{"compound": "wurtzite AlN", "system": "Ge–Y complex (Ge_Al–Y_Al), charge 0, spin 1/2, about C1 symmetry, nucleus: Ge with 4 N at 1.91 to 1.96 Å, part of the defect and with the most spin", "method": "DD-PBE0 on HSE06 geometries", "remark": "this charge is never the stable one; the isotropic part lacks core polarization", "⁷³Ge isotropic HF parameter a [MHz]": -261, "⁷³Ge axial hyperfine parameter b (defined by A∥ = a + 2b) [MHz]": -10.6}
{"compound": "rock-salt ZnO with 2.08% Hf substitution and 2.08% compensating cation vacancies (both per cation site)", "system": "zero stress, one Zn46HfO48 special quasirandom structure (SQS)", "method": "DFT (r2SCAN)", "remark": "the same calculation in r2SCAN+rVV10 missed its lab check", "energy relative to the wurtzite-type (B4) structure [meV per formula unit]": 164.5}
{"compound": "(111)-oriented silicon with hydrogen surface termination outside the reaction site", "system": "band of the bend of SiH bonded to three Si (2 modes per cell) at the reacting site after the step SiH2Cl2(g) → SiH2Cl* + Cl* (at two neighbouring top atoms (bare Si and bare Si)), in-plane cell area of 1.2 nm²", "method": "r2SCAN+rVV10", "remark": "the product may have lower forms", "minimum harmonic wavenumber among the band's modes [1/cm]": 621, "harmonic wavenumber of the highest mode in the band [1/cm]": 631}
{"compound": "wurtzite ZnO", "system": "Ru incorporated on the Zn sublattice, charge 0, spin 2, about Cs symmetry, nucleus: O with 4 Zn at 1.98 to 1.99 Å, 3.11 Å from the atom with the most spin", "method": "r2SCAN on HSE06 geometries", "remark": "in a test radical the isotropic part was over 25% off the all-electron value", "¹⁷O hyperfine coupling (A_xx + A_yy + A_zz)/3 [MHz]": -5.38, "¹⁷O dipolar hyperfine coupling T (A∥ = a_iso + 2T) [MHz]": -0.87}